Calculated properties

We ran the study of adsorption in HSE06+D4 (starting from r²SCAN+rVV10's structures) on the (001) surface of InTiSBr5 (space group P2/m) and found that its ΔE_H* (HSE06+D4) is -0.15 eV.